First-principles data

PET-OMAD-S (machine-learned potential) gives SnSi2Ge3 [Cm] (+2% biaxial strain in the (001) plane, other dimensions held) an E_strained − E_unstrained of 8.528 meV/atom and a mean in-plane stress σ∥ (positive = tensile) of 2.787 GPa. r²SCAN+rVV10+SOC gives CaTlSCl [R3m] a harmonic average of the effective mass of holes over crystal directions of 0.707 m0.